Crystal  Symmetry  Theory  Remark  Mixing energy relative to SnTaNbO6 and SnTaNbS6 in the Cm structure [meV per atom]
SnTaNbSO5  Cm  r2SCAN  doubtful: the cell and its end members may not have kept one structure  18.09